Calculations on Ba7MgW8O32 [P1] with B3LYP, of the electrons alone, at long wavelengths yield a refractive index of 1.751 and a birefringence of 0.009.

Calculations on the (001) MnFePd6 surface [#123] with DFT (r2SCAN) yield a surface energy of 1.72 J/m².

Calculations on a neutral In vacancy in LaAu4In2 [I4/mmm] (In-rich) with DFT (r2SCAN) yield a defect formation energy of 0.32 eV.

With r2SCAN+rVV10, we obtain for Tl2CdBr2Cl2 [#40] an energy of formation of -1.13 eV per atom.

With DFT (r2SCAN), we obtain for Mg2As2O7·2H2O [#14] a shear modulus of 38 GPa and a Young's modulus of 93 GPa.

With the study of doping limits (r2SCAN, against HSE06's band edges), we obtain for MgZrN2 [#141] a n-type doping limit below the conduction-band bottom of -0.59 eV and a p-type doping limit above the valence-band top of 1.24 eV.

Calculations on NbNiB2 [#62] with DFT (r2SCAN) yield a bulk modulus of 286 GPa.

Calculations on ZrTe4 [P21/m] with DFT (r2SCAN) yield a bulk modulus of 15 GPa.

With DFT (r2SCAN), we obtain for CuAu-ordered AgInSe2 a net moment of 0.00 μB per atom.

With r2SCAN, harmonic, we obtain for Y3GaTe2 [#12] a lowest optical phonon at Γ (negative if imaginary) by r2SCAN of 75 cm⁻¹, a highest phonon at Γ without the LO shift by r2SCAN of 182 cm⁻¹, a lowest phonon among the waves that double the cell (negative if imaginary) by r2SCAN of 48 cm⁻¹, a most imaginary phonon (negative, or 0 if there is none) by r2SCAN of 0 cm⁻¹, a top of the phonon spectrum by r2SCAN of 198 cm⁻¹ and a mean phonon frequency by r2SCAN of 124 cm⁻¹.

Calculations on boron in an interstitial position in Sc2SnSb [#63] with DFT (r2SCAN) yield a binding energy of one added B atom of -1.55 eV, a volume that one added B atom takes up of -0.2 Å³ and a change of the cell's net moment with one B atom added of 0.00 μB.

Calculations on Rb3PbF6 [P21/c] with DFT (r2SCAN) yield an energy of formation of -2.68 eV per atom.

Calculations on GaRhF6 [#148] with r2SCAN0 yield a calculated band gap of 5.41 eV.

Calculations on the (31-2) Cd2GaBi5 surface [#8] with DFT-PBEsol yield a surface energy of 0.38 J/m².

With DFT (r2SCAN), we obtain for FeSi-type CrSi an energy of formation of -0.17 eV per atom. As measured, CrSi (P213) has a formation enthalpy of -15 kcal/mol (298 K).

Calculations on Ta3SiN4 [#221] with DFT (r2SCAN) yield a density of 12.29 g/cm³, an energy above competing phases of 782 meV/atom, a cohesive energy of 6.49 eV/atom and a states at Fermi level of 0.37 per eV per atom.